Calculated properties

A gain peak (mostly the antisymmetric deformation of CH3 bonded to O) in the infrared difference spectrum (after less before, reacting groups only, field normal to the surface, 20 cm-1 line width) of the step O-H* + SiMe3(OMe) → O-SiMe2(OMe)* + CH4 on α-cristobalite SiO2(101) slab bearing 4.9 single silanols (≡Si-OH) per square nanometer of surface (1.6 nm² per periodic cell) was studied in r²SCAN+rVV10 (remark: not checked against measurements; the product may have lower forms), where its infrared intensity gained (per cell, as that of one line of the same height) equals 1.4 km/mol.